First-principles data

| compound | symmetry | system | theory | result |
|---|---|---|---|---|
| Mg2Zr2Mn | I4/mmm | - | r2SCAN | lattice constant a 3.116 angstrom; c 20.99 angstrom; ρ<sub>calc</sub> 4.661 g cm⁻³; mean nearest-neighbour distance 2.868 angstrom; minimum first-shell coordination distance d<sub>min</sub> of Zr 2.703 angstrom; maximum distance from Zr to its first-shell neighbors 2.703 angstrom |
| NiSi<sub>2</sub>P<sub>3</sub> | Cc | - | LDA | DOS near E<sub>F</sub> (about ±0.4 eV) 0.369 states/eV per atom |
| Bi<sub>2</sub>NiTi<sub>6</sub> | P-62m | - | r2SCAN | DOS near E<sub>F</sub> (about ±0.2 eV) 0.858 states/eV per atom; isotropic shear modulus μ (Hill approximation) 60.31 GPa; polycrystalline Young's modulus (Hill) 153.9 GPa; elastic stiffness constant C<sub>11</sub> 198.7 GPa; elastic stiffness constant C<sub>12</sub> 89.84 GPa; elastic stiffness constant C<sub>13</sub> 76.45 GPa |
| Ag2HfWO6 | R3 | - | HSE06 | volume 13.9 A^3/atom |
| Al<sub>4</sub>LiNa<sub>3</sub>C<sub>4</sub> | P-6m2 | - | r2SCAN | calculated direct band gap 0.389 eV |
| NiCoPt<sub>6</sub>Fe<sub>4</sub> | P4/mmm | pressurized to 6 GPa | HSE06 | DOS near E<sub>F</sub> (about ±0.4 eV) 0.404 states/eV per atom; spin polarization ratio near the Fermi energy -46.33 %; max. atomic spin moment m<sub>s</sub> 3.431 μ_B |
| BaSrMg2Ag2 | Cmcm | - | LAK | calculated band-gap energy 0.00 eV |
| Ti2Nb2WRu3 | I4mm | - | PBEsol | polycrystalline longitudinal sound velocity 5.847 km s⁻¹; S-wave velocity of the polycrystalline material 2.922 km s⁻¹; θ<sub>D</sub> from elastic constants 394.6 K |